{"compound": "RuO4 adsorbed on silanol-terminated α-cristobalite SiO2(101), 4.9 single (non-geminal) silanols per nm²", "system": "molecularly adsorbed at 0.61 per nm²", "method": "RPBE-D3//r2SCAN+rVV10", "remark": "the same calculation in r2SCAN+rVV10 missed its lab check", "electronic adsorption energy ΔE_ads, exothermic negative [eV]": -0.40}